HSE06 gives a Ge dangling bond (backed by two Ge and one Si) with N in place of the Ge near the interface of SiO2 on relaxed Si0.25Ge0.75(001) (0.5 Å into the Si0.25Ge0.75 from interface 2) (remark: one site in one model) a net spin moment (charge state 0) of 0.00 μB, a length of the N atom's shortest bond, to Si (charge state 0) of 1.788 Å and an intrinsic atomic orbital (IAO) charge of the N atom (charge state 0) of -0.93 e.
r2SCAN+rVV10 predicts that the reaction Si-C + CH3OH → Si-OCH3 + H-C of one molecule with one Si-C bond in organosilicate glass (SiCOH) with CH2 as a quarter of its bridges (modelled as Si32C16O48H32) (at one 1.86 Å bond picked for a low transition state, with the attacked Si bonded to 3 O and 1 C, and the leaving C to 2 H and 2 Si at angles of 108°, 111° and 114° to the bond) (remark: the glass is a bond-switching model) has a theoretical gap of the cell at Γ (before the molecule comes) of 5.35 eV, a theoretical gap of the cell at Γ (with the molecule beside it, before it reacts) of 5.29 eV, a theoretical gap of the cell at Γ (at the transition state) of 5.14 eV and a theoretical gap of the cell at Γ (in the product) of 5.39 eV.
r2SCAN gives an interstitial Ni solute atom in hydrogenated amorphous silicon carbonitride SiCN:H (39% H) (total charge 0, sample mean over the set of cells) (remark: the glass is a bond-switching model) a Bader charge of Ni (at the start of migration) of -0.22 e.
optB86b-vdW on r2SCAN geometries predicts that Sb on Ru's site in RuTi (Pm-3m) (remark: not checked against measurements) has a solution energy (against bulk Sb and bulk Ru) of 2.18 eV.